Computed values

crystal; symmetry; case; measured; functional; remark; result
berndtite (SnS₂); P3̄m1; uniaxial [112̄0] strain of +0.8%; -; rev-vdW-DF2; -; "elastic strain energy 0.455 meV atom⁻¹; applied uniaxial stress (σ > 0 for tension) 0.851 GPa"
AgIr₇; P4/mmm; -; -; GFN1-xTB (tight binding); -; lowest optical phonon frequency at Γ (imaginary shown as negative) 32.22 cm-1
Li2CdTiO4; I-4; -; -; r²SCAN; -; electron effective mass m* 0.66 m₀
K₂PtS₂; Cmc2₁; -; -; N12; -; electron effective mass m* 0.76 m₀
Hf3ZrNi2Ga6; R3m; -; -; SevenNet-0 (machine-learned potential); -; V/N 16.0 Å^3/atom
zinc-blende CdO; -; 12 GPa; CdO (Fm-3m) at ambient pressure: optical gap = 2.5 eV; HSE; -; theoretical band-gap energy 1.00 eV
BeGePAs; Cc; -; -; GGA-PBEsol; doubtful; total (electronic + ionic) dielectric constant 13.0
Ca₄TiN₄; P1̄; -; -; r2SCAN50; -; theoretical direct gap E_g,dir 5.156 eV
NaLiSe; R-3m; -; -; MACE-MPA-0 (machine-learned potential); without LO-TO splitting; highest phonon wavenumber at q = 0 (without LO–TO splitting) 383 cm-1
CaCd₂Zn₂Te₅; Imm2; -; -; HISS; -; theoretical band-gap energy 2.22 eV
NiMoP2; P63/mmc; -; -; HISS; -; mean density of states in a window of roughly ±0.2 eV centred on E_F 0.180 states/eV per atom
Ga4B2PSb5; P3m1; -; -; r²SCAN; -; V/N 23.7 Å^3/atom